Simulation summary

An Al atom (in C2H6AlO3; bonded to O and C, and to 3 O of the surface) of the adsorbed product of the step O-AlMe2* + O3 → O-AlMe(OOOMe)* (earlier: AlMe3 monomer binds at O-H and loses Me as CH4) on hydroxylated α-Al2O3(0001), with 15.3 bridging OH per nm² (coverage 0.73 per nm²) was studied in PBEsol ΔSCF on r²SCAN+rVV10 geometries (remark: not checked against measurements; the product may have lower forms), where its core-level Al 2p3/2 binding-energy shift (relative to Al bonded to 3 C in gaseous AlMe3) equals -2.05 eV.

A surface Al atom (bonded to 6 Ni and 4 Al, and to Ni of the adsorbate; level with the adsorbate-free surface's top heavy atom) beside reacted Ni(CO)4 (split into C3NiO3 (on Al and Ni) and CO (on Ni)) on bare, unpassivated (110) NiAl (surface concentration Γ = 1.08 nm⁻²) was studied in PBEsol ΔSCF on r²SCAN+rVV10 geometries (remark: its lab check passed, but had no case like this; other products may be lower), where its core-level Al 2p3/2 binding-energy shift (relative to the substrate's own line) equals 0.05 eV.